Task: estimate the r²SCAN result for SiTi (Cmmm, orthorhombic).
Answer: maximum first-shell bond length around silicon 2.809 Å

Task: estimate the HSE result for Cd4S3Se2Zn (R3m, rhombohedral).
Answer: computed E_g (direct) 1.733 eV